DFT-PBEsol run on Al3As2Sb [I-4m2] (remark: doubtful) finished: mean electron effective mass = 0.33 m_e
DFT (LDA) run on SrAl2Te4 [Cccm] finished: mean electron effective mass = 0.29 m_e
DFT-PBEsol run on BaScSe2F [P4/mmm] finished: mean electron effective mass = 0.28 m_e
r²SCAN+D4 run on Na5H4Cl [Immm] finished: mean electron effective mass = 0.57 m_e
DFT (LDA) run on Al3P2As [Pmn21] (remark: doubtful) finished: mean electron effective mass = 0.32 m_e
v2-sregTM run on CsZnSbCl6 [P312] finished: mean electron effective mass = 1.28 m_e
DFT-PBEsol run on Ba4Se3Te [Pmmm] (remark: doubtful) finished: mean electron effective mass = 0.39 m_e
rMGGAC run on half-Heusler TaPtGa finished: mean electron effective mass = 0.23 m_e
DFT-r2SCAN run on Zn4SSeTe2 [P3m1] finished: mean electron effective mass = 0.15 m_e
TASK run on Mg2BeHg3Te6 [P3m1] finished: mean electron effective mass = 0.09 m_e
r²SCAN+SOC run on CsK2TlCl4 [P2/m] finished: mean electron effective mass = 0.94 m_e
TASK run on Cd2GeSiAs2P2 [C2] finished: mean electron effective mass = 0.23 m_e
vdW-DF2 run on Ba2PbV6O18 [C222] finished: mean electron effective mass = 2.85 m_e
DFT-r2SCAN run on KInMoWO8 [P3m1] finished: mean electron effective mass = 2.67 m_e
BEEF-vdW run on MgCuAgSiSe4 [I-4] finished: mean electron effective mass = 0.12 m_e
DFT-PBEsol run on CaMg5As4 [P-3m1] finished: mean electron effective mass = 0.35 m_e
DFT-PBEsol run on CsRbO2 [Imm2] finished: mean electron effective mass = 0.59 m_e
DFT-r2SCAN run on CuIrSnS4 [Imma] finished: mean electron effective mass = 0.45 m_e
DFT-r2SCAN run on Na3Li5S4 [Pm] finished: mean electron effective mass = 0.39 m_e
DFT (LDA) run on LiZrNO [P-6m2] finished: mean electron effective mass = 0.51 m_e
DFT-r2SCAN run on CaZn3W4O16 [P2] (remark: doubtful: two programs disagree under PBEsol) finished: mean electron effective mass = 2.15 m_e
optPBE-vdW run on Ca2ScBiO6 [R-3] finished: mean electron effective mass = 0.84 m_e
r²SCAN+D3(BJ) run on AuSeCl [P-1] finished: mean electron effective mass = 0.30 m_e
DFT-r2SCAN run on RbAuSeTe2 [C2/c] finished: mean electron effective mass = 0.63 m_e
PBEsol+D3(BJ) run on CsPSSe2 [Immm] (remark: doubtful: it relaxed to a cell whose proportions differ from the given one's by over 8%) finished: mean electron effective mass = 0.49 m_e
PBEsol+D3(BJ) run on Sb2Se2BrCl [Cm] finished: mean electron effective mass = 0.36 m_e
DFT-PBEsol run on BeCd3Se2Te2 [C2] finished: mean electron effective mass = 0.10 m_e
DFT-r2SCAN run on ZnInAlO4 [Imma] finished: mean electron effective mass = 0.28 m_e
DFT-PBEsol run on YMoN3 [Ama2] (remark: doubtful) finished: mean electron effective mass = 0.65 m_e
DFT-r2SCAN run on KCuC2 [P4/mmm] finished: mean electron effective mass = 0.52 m_e
SCAN run on Cu2AgVTe4 [P-42m] finished: mean electron effective mass = 2.27 m_e
r²SCAN+rVV10 run on BGaAl3As5 [Imm2] finished: mean electron effective mass = 0.21 m_e